wurtzite GaN [P63mc], Os on Ga's site, charge +2, spin 1/2, about Cs symmetry by hybrid DFT (HSE06) -> spin population summed over all Ga atoms 0.08 electrons, spin population summed over all N atoms 0.29 electrons, spin population summed over all Os atoms 0.63 electrons
monoclinic zirconium dioxide, Ga_{Zr}-Nb_{Zr} complex, q = +1, S = 1/2, approximately C1 symmetry by PBEsol on HSE06 geometries (remark: a lower, rearranged state exists) -> spin population summed over all Ga atoms -0.01 electrons, spin population summed over all Nb atoms 0.00 electrons, spin population summed over all O atoms 1.05 electrons, spin population summed over all Zr atoms -0.04 electrons